First-principles data

triclinic InGa4Al2Sb7 (P1), neutral point defect V_Ga (site 4 of 4), 28-atom supercell, elemental reference states
functional: MACE-MPA-0 (machine-learned potential)
ΔEf: 1.5 eV

trigonal In3NP2 (P3m1), (11-20) slab, slab thickness = 3.9 Å
functional: PET-OMat-S (machine-learned potential)
surface energy σ: 0.4 J/m2

PdAl2 (Fm-3m), (311) surface, 7.1 Å film
functional: r2SCAN
surface energy σ: 1.7 J/m2

rock-salt tantalum carbide, (001) slab, slab thickness = 11.1 Å
functional: LDA
remark: doubtful: it includes the strain energy of another functional's geometry
surface energy σ: 2.0 J/m2
experimental value: TaC (phase not stated): mean surface energy 1.29 J/m² (1373 K)